| formula | symmetry | case | method | remark | result |
|---|---|---|---|---|---|
| monoclinic ordered In₂Se₀.₇₅S₀.₂₅ | Cm, no. 8 | - | DFT-PBEsol | - | B0 40 GPa |
| cubic Cs₂LiFeCl₆ | Fm3̄m, no. 225 | (1 1 0)-oriented surface, 10.6 Å film | DFT-PBEsol | not the ground state | max. atomic spin moment ms 3.858 μ_B |